DFT results

r2SCAN+rVV10 gives polar orthorhombic (Pca21) Hf0.5Zr0.5O2 with Sc on 6.25% of the cation sites and compensating vacancies on 1.56% of the O sites (clamped to the polar phase's (001) plane at +1% biaxial strain, in its own lowest orientation, one quasi-random Hf15Zr15Sc2O63 cell) an average Bader charge of Sc of 2.12 e, an average Bader charge of Hf of 2.73 e, an average Bader charge of Zr of 2.69 e and an average Bader charge of O of -1.36 e.
r2SCAN+rVV10 gives polar orthorhombic (Pca21) Hf0.5Zr0.5O2 with Sc on 12.5% of the cation sites and Nb on 12.5% of the cation sites (stress-free, one quasi-random Hf12Zr12Sc4Nb4O64 cell) an average Bader charge of Sc of 2.13 e, an average Bader charge of Hf of 2.73 e, an average Bader charge of Zr of 2.69 e, an average Bader charge of Nb of 2.88 e and an average Bader charge of O of -1.33 e.
r2SCAN+rVV10 predicts that P42/nmc tetragonal ZrO<sub>2</sub> containing 3.12% scandium and 3.12% niobium on the metal sites (σ = 0, single SQS configuration, Zr<sub>30</sub>ScNbO<sub>64</sub>) has an average Bader charge of Sc of 2.14 e, an average Bader charge of Zr of 2.70 e, an average Bader charge of Nb of 2.84 e and an average Bader charge of O of -1.34 e.
r2SCAN+rVV10 predicts that tetragonal (P42/nmc) HfO2 with Sc on 6.25% of the cation sites and Nb on 6.25% of the cation sites (stress-free, one quasi-random Hf28Sc2Nb2O64 cell) has an average Bader charge of Sc of 2.14 e, an average Bader charge of Hf of 2.74 e, an average Bader charge of Nb of 2.85 e and an average Bader charge of O of -1.35 e.
r2SCAN+rVV10 gives HfO<sub>2</sub> + 6.25 at.% Sc + 6.25 at.% Ta (cation basis), orthorhombic Pbca, antipolar (σ = 0, single SQS configuration, Hf<sub>28</sub>Sc<sub>2</sub>Ta<sub>2</sub>O<sub>64</sub>) an average Bader charge of Sc of 2.14 e, an average Bader charge of Hf of 2.73 e, an average Bader charge of Ta of 3.05 e and an average Bader charge of O of -1.36 e.
r2SCAN+rVV10 predicts that scandium and tantalum co-doped o-ZrO<sub>2</sub> (Pbcn), dopant contents 6.25% Sc and 6.25% Ta of cation sites (σ = 0, single SQS configuration, Zr<sub>28</sub>Sc<sub>2</sub>Ta<sub>2</sub>O<sub>64</sub>) has an average Bader charge of Sc of 2.14 e, an average Bader charge of Zr of 2.70 e, an average Bader charge of Ta of 3.05 e and an average Bader charge of O of -1.34 e.
r2SCAN+rVV10 predicts that the layered hexagonal polymorph of AlN (kept unbuckled) with scandium on 41.7% of all metal sites and every other basal plane left dopant-free (Al<sub>28</sub>Sc<sub>20</sub>N<sub>48</sub> supercell, zero stress) has an average Bader charge of Sc of 1.89 e, an average Bader charge of Al of 2.49 e and an average Bader charge of N of -2.24 e.
r2SCAN+rVV10 gives HfO<sub>2</sub>:Sc (Pca2₁, 12.5% cation-site substitution, 3.12% of O sites vacant for charge balance) ((111) film, ε<sub>xx</sub> = ε<sub>yy</sub> = 0%, single SQS cell (Hf<sub>28</sub>Sc<sub>4</sub>O<sub>62</sub>)) an average Bader charge of Sc of 2.12 e, an average Bader charge of Hf of 2.72 e and an average Bader charge of O of -1.37 e.